{"compound": "NbW2Se6", "space_group": "Cm", "method": "r²SCAN+D3(BJ)", "mean distance from W to its 6 nearest neighbours [Å]": 2.535}
{"compound": "YbCuSb2", "space_group": "P4/nmm", "system": "(100) surface plane, 12.9 Å film", "method": "HSE06", "density of states within about 0.2 eV of the Fermi level [states/eV per atom]": 0.336}
{"compound": "Mg2CdHg4Te7", "space_group": "R3m", "system": "neutral vacancy on the Mg sublattice (VMg) (site 2 of 2), 42-atom cell, from the pure elements", "method": "PBEsol", "remark": "doubtful: it relaxed to a cell whose proportions differ from the given one's by over 8%", "defect formation energy [eV]": 3.19}
{"compound": "ordered In0.5Ga1.5NAs", "space_group": "Pm", "system": "Sn at the As position (SnAs) (next to 3 Ga and 1 In), 1 in 8", "method": "HSE06", "density of states within about 0.4 eV of the Fermi level [states/eV per atom]": 0.096}
{"compound": "ordered Mg0.4Cd0.2Zn0.4O", "space_group": "I-4m2", "system": "Sb at the Cd position (SbCd), 1 in 5", "method": "HSE06", "calculated widest gap near the Fermi level [eV]": 2.018, "calculated gap between filled and empty levels [eV]": 0.000}
{"compound": "NbPt2Pd6", "space_group": "C2/m", "system": "(001) surface, 11.8 Å film", "method": "PET-OMAD-S (machine-learned potential)", "surface energy [J/m²]": 1.70}
{"compound": "SrPbZn2O2S2", "space_group": "P3m1", "system": "sheet, 1 layer", "method": "r²SCAN+rVV10", "remark": "doubtful", "ionization potential [eV]": 7.18}
{"compound": "V2CGe", "space_group": "R3m", "system": "(11-20) surface plane, 8.8 Å film", "method": "LDA", "calculated band gap [eV]": 0.00, "lab value": "bulk V2CGe (MAX phase, P63/mmc): band gap 0 eV (a metal, no gap)"}
{"compound": "Ca5Mg4Y", "space_group": "P4/mmm", "method": "HSE06", "density of states within about 0.4 eV of the Fermi level [states/eV per atom]": 0.871}
{"compound": "Ba2CuF6", "space_group": "Cmce", "method": "PBEsol", "largest spin moment on one atom [μB]": 0.705}
{"compound": "NbRh2Al3", "space_group": "P4/mmm", "system": "Sn at the Al position (SnAl) (8-fold site), 1 in 12", "method": "PET-MAD-S 1.6 (machine-learned potential)", "substitution energy [eV]": 2.21}
{"compound": "CaCu3Se3", "space_group": "R-3", "system": "Pb at the Ca position (PbCa), 1 in 4", "method": "vdW-DF2", "density of states within about 0.4 eV of the Fermi level [states/eV per atom]": 0.588}